1. Be2(BO3)(OH)·H2O [P1, #1]: r2SCAN+rVV10 electron mass within layers 0.57 m_e, electron density of states mass 0.54 m_e, effective density of conduction states at 300 K 1e+19 per cm³, distance to the next conduction band 2.57 eV, hole mass 5.1 m_e, hole mass within layers 4.9 m_e